LAK on r2SCAN geometries run on amorphous-phase Ga2O3, O atom (bonded to 3 Ga; 2.42 Å from the defect) (the higher in coupling of 2 such) at an O vacancy holding one H (charge -1; as H on metal; the missing O was bonded to 3 Ga; nearest metals Ga at 1.3 Å, Ga at 1.8 Å, Ga at 2.5 Å, Ga at 3.0 Å and Ga at 3.1 Å) (remark: such values missed their lab check; a learned potential made the glass; metals trap two of the electrons, and in HSE06 such forms are almost never as stable as charge +1) finished: ¹⁷O quadrupolar coupling constant C_Q = 5.48 MHz
r2SCAN with semicore states run on amorphous InGaZnO4 of low density (5.24 g/cm³), O atom (bonded to 1 In and 2 Zn at 1.91 to 2.01 Å), defect-free, quenched sample 6 (remark: such values missed their lab check; a learned potential made the glass; the sign means little, as η is near 1) finished: ¹⁷O quadrupolar coupling constant C_Q = -4.63 MHz
HSE06 on r2SCAN geometries run on amorphous In-Ga-Zn oxide (In:Ga:Zn = 5:1:3), O atom (bonded to 4 In at 2.14 to 2.20 Å), defect-free, quenched sample 3 (remark: such values missed their lab check; a learned potential made the glass) finished: ¹⁷O quadrupolar coupling constant C_Q = 1.13 MHz
HSE06 on r2SCAN geometries run on amorphous In-Ga-Zn-O (In:Ga:Zn = 10:1:1), O atom (bonded to 4 In; 2.69 Å from the defect) at an O vacancy holding one H (charge +1; as H on metal; the missing O was bonded to 4 In; nearest metals In at 2.1 Å, In at 2.2 Å, In at 2.3 Å, In at 2.6 Å and In at 3.5 Å) (remark: such values missed their lab check; a learned potential made the glass) finished: ¹⁷O quadrupolar coupling constant C_Q = 2.31 MHz
HSE06 on r2SCAN geometries run on amorphous In-Zn oxide (In:Zn = 5:1), O atom (bonded to 3 In and 1 Zn; 3.11 Å from the defect) at an O vacancy (charge +2; the missing O was bonded to 4 In; nearest metals In at 2.1 Å, In at 2.2 Å, In at 2.4 Å, In at 2.8 Å and In at 3.6 Å) (remark: such values missed their lab check; a learned potential made the glass) finished: ¹⁷O quadrupolar coupling constant C_Q = 4.88 MHz
HSE06 on r2SCAN geometries run on a-In-Ga-O (cation ratio In:Ga = 1:2), O atom (bonded to 2 In and 2 Ga; 2.61 Å from the defect) at interstitial H (charge -1; as H on metal; nearest metals Ga at 1.8 Å, In at 1.9 Å, In at 2.7 Å, Ga at 2.9 Å and Ga at 3.4 Å) (remark: such values missed their lab check; a learned potential made the glass; usually not the lowest form at this charge) finished: ¹⁷O quadrupolar coupling constant C_Q = -2.16 MHz
r2SCAN meta-GGA run on amorphous In-Ga-Zn-O (In:Ga:Zn = 3:1:2), O atom (bonded to 2 In and 1 Ga; 2.56 Å from the defect) at an O vacancy holding two H (charge +2; as one H on metal and a hydroxyl; the missing O was bonded to 2 In, 1 Ga and 1 Zn; nearest metals In at 2.0 Å, In at 2.2 Å, Ga at 2.2 Å, Zn at 2.9 Å and Ga at 3.4 Å) (remark: such values missed their lab check; a learned potential made the glass) finished: ¹⁷O quadrupolar coupling constant C_Q = 5.45 MHz, electric-field-gradient (EFG) asymmetry η = 0.39
HSE06 on r2SCAN geometries run on amorphous In-Ga-Zn oxide (In:Ga:Zn = 1:3:2), O atom (neighbours Ga at 1.89 Å (which has 3 O), Zn at 2.02 Å (4 O), Zn at 2.04 Å (4 O), In at 2.26 Å (6 O); 2.75 Å from the defect) at interstitial H (charge -1; as H on metal; nearest metals Ga at 1.6 Å, Ga at 2.5 Å, Zn at 2.8 Å, Zn at 2.9 Å and Zn at 3.4 Å) (remark: such values missed their lab check; a learned potential made the glass; usually not the lowest form at this charge; includes a lasting rearrangement of the glass; the sign means little, as η is near 1) finished: ¹⁷O quadrupolar coupling constant C_Q = 2.86 MHz, electric-field-gradient (EFG) asymmetry η = 0.90